Q: What does r²SCAN ΔSCF give for a complex of a La-for-Hf substitution and a Ti-for-Hf substitution (LaHf–TiHf) in zircon-type hafnium(IV) silicate (charge -1, atom: Ti with 8 O at 1.96 to 2.69 Å, part of the defect) (remark: such values missed their lab check, which had only other elements)?
A: The Ti 2p core-level binding energy shift relative to substitutional Ti on the Hf site in charge state 0 is -0.28 eV, the initial-state component of the Ti 2p XPS chemical shift, referenced to titanium substituting for hafnium in the 0 charge state is -0.35 eV and the core-hole screening contribution to the Ti 2p binding-energy shift with respect to substitutional Ti_Hf with charge 0 is 0.07 eV.

Task: estimate the HSE06 ΔSCF on r²SCAN geometries result for a complex of a C-for-O substitution and a Ti-for-Hf substitution (CO–TiHf) in m-hafnium(IV) oxide (charge -2, on the O site with 4 Hf at 2.14 to 2.25 Å, atom: Ti with 1 C at 1.91 Å and 6 O at 2.00 to 2.44 Å, part of the defect) (remark: such values missed their lab check, which had only other elements).
Answer: Ti 2p core-level binding energy shift relative to substitutional Ti on the Hf site in charge state 0 -2.72 eV